First-principles data

[HSE06] IGZO (space group P2/m, monoclinic), gallium-site manganese, Ga and Zn ordered in rows, charge -1, spin 5/2, about Cs symmetry, nucleus: O with 2 Zn at 1.93 Å, 1 Ga at 2.01 Å and 1 Mn at 2.06 Å, 2.06 Å from the atom with the most spin: net p spin on the atom (in its PAW sphere) = 0.031 electrons
[HSE06] hafnium oxide (space group Pca2₁, orthorhombic), hydrogen interstitial neighboring hafnium-site silicon, charge 0, spin 1/2, about C1 symmetry, nucleus: O with 3 Hf at 2.06 to 2.13 Å, 2.78 Å from the atom with the most spin (remark: this charge is never the stable one; the electron may be partly the host's own): net p spin on the atom (in its PAW sphere) = 0.017 electrons
[HSE06] wurtzite gallium nitride (space group P6₃mc, hexagonal), gallium-site calcium neighboring gallium-site boron, charge 0, spin 1/2, about Cs symmetry, nucleus: N with 3 Ga at 1.96 Å, with the most spin: net p spin on the atom (in its PAW sphere) = 0.534 electrons
[HSE06] beta-Ga2O3 (space group C2/m), C on O's site next to Sn on Ga's site, charge 0, spin 1/2, on the Ga site with 6 O at a mean 2.00 Å and the O site with 3 Ga at a mean 1.87 Å, about Cs symmetry, nucleus: O with 3 Ga at 1.86 to 1.95 Å, 2.99 Å from the atom with the most spin, mean of 2 alike (remark: this charge is never the stable one): net p spin on the atom (in its PAW sphere) = 0.010 electrons
[HSE06] zircon-type hafnium silicate, silicon-site phosphorus neighboring silicon-site aluminum, charge +1, spin 1/2, about Cs symmetry, nucleus: O with 1 Al at 1.81 Å and 2 Hf at 2.20 to 2.33 Å, with the most spin: net p spin on the atom (in its PAW sphere) = 0.671 electrons
[HSE06] rutile GeO2 (space group P42/mnm), As on Ge's site next to F on O's site, charge +1, spin 1/2, about Cs symmetry, nucleus: O with 2 Ge at 1.86 to 1.94 Å and 1 As at 1.94 Å, 1.94 Å from the atom with the most spin (remark: this charge is never the stable one): net p spin on the atom (in its PAW sphere) = 0.103 electrons